Simulation summary

Compound; Method; Remark; Valence band offset ΔEv (positive if lower in Sr4As2O) [eV]; Conduction band offset ΔEc (positive if lower in Sr4As2O) [eV]
R-3m GeSb2Te4(0001) on I4/mmm Sr4As2O(101); r2SCAN+rVV10 with HSE06 band edges; this method missed its lab check; 0.19; -1.43